We ran PBEsol on Al$_8$PAs$_4$Sb$_3$ (R3m, No. 160) (at the lattice parameters of Ga$_8$PAs$_4$Sb$_3$) and found that its hole mass (harmonic mean over directions) is 0.285 m_e.
When Cd$_5$Li$_4$ (I4/mmm, No. 139) is calculated with GAM, the computed band gap is 0.00 eV.
We ran WC on γ-brass Au$_9$In$_4$ (under biaxial strain of -1.5% in the (001) plane) and found that its density of states within about 0.4 eV of the Fermi level is 0.227 states/eV per atom.
We ran r2SCAN on Mg$_3$La$_3$NiPd$_2$ (P-62m, No. 189) and found that its lattice constant a is 7.691 Å, its lattice constant c is 4.132 Å, its density is 5.971 g/cm³, its mean distance to the nearest neighbour is 2.920 Å, its shortest distance from La to its first shell of neighbours is 3.108 Å and its longest distance from La to its first shell of neighbours is 3.448 Å.
We ran TASK on Ag$_2$MnCl$_4$ (I-4, No. 82) and found that its hole mass (harmonic mean over directions) is 1.440 m_e and its largest spin moment on one atom is 4.509 μB.
When MgHgSn$_2$As$_4$ (I-4, No. 82) is calculated with r2SCAN50, the volume is 26.8 Å³/atom.
We ran MS1 on Cd$_3$HgTe$_4$ (Amm2, No. 38) (remark: doubtful: it includes the strain energy of another functional's geometry) and found that its energy relative to the I-42m order is -0.631 meV/atom.
We ran r2SCAN on In$_6$WO$_{12}$ (R-3, No. 148) (sheared by +5.4% between the [1-100] and [0001] axes) and found that its hole mass (harmonic mean over directions) is 2.468 m_e, its energy relative to the unstrained cell is 9.193 meV/atom and its shear stress is 4.412 GPa.
We ran TASK on Cs$_2$TlAlCl$_6$ (Fm-3m, No. 225) and found that its electron effective mass is 0.49 m_e.
When Hf$_5$Si$_2$N$_3$ (R-3m, No. 166) is calculated with r2SCAN, the density of states within about 0.2 eV of the Fermi level is 0.295 states/eV per atom.
When MgCdZnSe3 (P63mc) is calculated with SCAN0, the computed smallest direct gap is 3.020 eV and the median energy of the optical transitions is 7.559 eV.
We ran MACE-MPA-0 (machine-learned potential) on Ca3NiMnO6 (R-3c) (-1.2% biaxial strain in the (11-20) plane) (remark: not the ground state) and found that its energy relative to the unstrained cell is 2.647 meV/atom and its mean in-plane stress, positive in tension is -3.044 GPa.
We ran PBEsol on SrAg$_2$Si$_2$ (I4/mmm, No. 139) and found that its density of states within about 0.2 eV of the Fermi level is 0.296 states/eV per atom.
When MoRu$_2$Zn (Fm-3m, No. 225) is calculated with AM05, the elastic constant C44 is 122.6 GPa, the Poisson's ratio (Hill average) is 0.331, the longitudinal speed of sound in a polycrystal is 6.131 km/s, the transverse speed of sound in a polycrystal is 3.079 km/s and the elastic Debye temperature is 429.5 K.
We ran HSE06 on Hf$_6$Sn$_2$As (P-62m, No. 189) and found that its density of states within about 0.2 eV of the Fermi level is 0.277 states/eV per atom.
When body-centered cubic molybdenum (under biaxial strain of -1.5% in the (111) plane) is calculated with r2SCAN, the density of states within about 0.2 eV of the Fermi level is 0.565 states/eV per atom, the mean Fermi velocity is 8.482 10⁵ m/s, the energy relative to the unstrained cell is 10.22 meV/atom and the mean in-plane stress, positive in tension is -6.472 GPa.